Within r²SCAN+rVV10, HgCd4Te5 [R3m] is found to have a bulk modulus of 43 GPa.
Within r²SCANh, YInS3 [P21/m] is found to have an energy of formation of -1.57 eV/atom.
Within r2SCAN meta-GGA, Ga2Ge2O7 [P21/c] is found to have a volume of 12.0 Å³/atom.
Y2Al [Pnma] (no spin) was studied in r2SCAN meta-GGA, where its bulk modulus equals 57 GPa.
La8PbBi5 [I-4] was studied in r²SCAN+rVV10, where its volume equals 34.3 Å³/atom.
Within r2SCAN meta-GGA, TmNiAl2 [Cmcm] is found to have a bulk modulus of 104 GPa.
Within r²SCAN+D4, CS2O3F2 [P3121] is found to have a lattice energy of 88.9 kJ/mol.
Ba2SiSe3S [P21/m] was studied in r²SCAN+rVV10, where its density equals 4.63 g/cm³, its energy above competing phases equals 27 meV/atom and its cohesive energy equals 4.67 eV/atom.